{"compound": "Si(100)-(2×1):Br with one Br on each dimer atom", "system": "etch step (*Si)SiBr3 → *SiBr + SiBr2(g) (SiBr2 leaving; once the site has reacted with 2 HBr), cell area 1.18 nm²", "method": "HSE06-D3(BJ)//r2SCAN+rVV10 with a ωB97M-V cluster correction", "remark": "not checked against measurements; includes the strain of a crowded layer", "ΔEr for forming the adsorbed products, before they desorb [eV]": 0.03}
{"compound": "amorphous SiO2 with 4.1 OH per nm²", "system": "reaction Mo(cht)(CO)3 → Mo(cht)(CO)2* + CO (Mo(cht)(CO)3 = tricarbonyl(cycloheptatriene)molybdenum) at a full inhibitor layer of bis(dimethylamino)dimethylsilane (bound by SiMe2(NMe2)2 + H* → SiC4H12N* + C2H7N; 2.1 per nm²), less one molecule per cell,, 1.45 nm² cell", "method": "ωB97M-V//r2SCAN+rVV10", "remark": "not checked against measurements; one patch of a glass that a learned potential made; the reference layer relaxed to a lower form; the slab has a lower form", "ΔE, separated reactants → adsorbed products [eV]": 0.39}